Calculated properties

DD-PBE0 on HSE06 geometries run on zinc-blende GaAs (F-43m), S on As's site next to a vacancy of Ga, charge -1, spin 1/2, about Cs symmetry, nucleus: As with 4 Ga at 2.45 to 2.47 Å, 4.17 Å from the atom with the most spin, mean of 2 alike (remark: rough, as it's sensitive to the k-mesh) finished: quadrupole coupling eQVzz/h of ⁷⁵As = 10.0 MHz